First-principles data

## oxygen interstitial in melt-quenched amorphous InGaZnO4 (3 K/ps), at a site where it rests at charge 0 as a peroxide ion, with O bonded to Zn at 2.08 Å, Ga at 2.20 Å, Zn at 2.21 Å, and O bonded to Ga at 1.93 Å, In at 2.20 Å
DD-PBE0 results
remark: a learned potential made the glass; not checked against measurements, and a related check on crystals missed; a single hole may be bound too weakly; one site in one model; includes a lasting rearrangement of the glass
transition level below conduction band (-1/-2): 1.78 eV
transition level above valence band (-1/-2): 1.65 eV